First-principles data

Compound	Symmetry	Case	Method	RPBE energy relative to the lower-energy structure reported for its trial [meV atom⁻¹]
MgTa2O6	P42/mnm	compare: structure	RPBE against the same structure relaxed again	9